First-principles data

PBEsol gives CoNi3Ge2Si2 in Pm a mean density of states in a window of roughly ±0.2 eV centred on E_F of 0.282 states/eV per atom. TPSS gives Nb2CAs MAX phase in P63/mmc a mean density of states in a window of roughly ±0.2 eV centred on E_F of 0.352 states/eV per atom. PBE predicts that ZrAl2Sn in Pmm2 (-2% uniaxial strain along [100]) has a mean density of states in a window of roughly ±0.2 eV centred on E_F of 0.401 states/eV per atom, a mean carrier speed at the Fermi energy of 4.882 10⁵ m/s, a strain energy E_s of 3.674 meV atom⁻¹ and a uniaxial stress (tension positive) of -2.970 GPa. LDA gives ZrSnS4 in Cmmm a mean density of states in a window of roughly ±0.2 eV centred on E_F of 0.112 states/eV per atom.